* NbWMoS$_{6}$ (Cm): PBE+D3(BJ) density of states within about 0.2 eV of the Fermi energy 0.339 states/eV per atom
* Pd (Fm-3m), at 3 GPa: revPBE density of states within about 0.2 eV of the Fermi energy 2.151 states/eV per atom, mean carrier speed at the Fermi energy 2.918 10⁵ m/s
* HfWTi$_{2}$Si$_{4}$ (Pm), under uniaxial strain of +1% in the [010] direction: DFT-PBE density of states within about 0.2 eV of the Fermi energy 0.577 states/eV per atom
* WReO$_{6}$ (P4/mmm): WC density of states within about 0.2 eV of the Fermi energy 0.165 states/eV per atom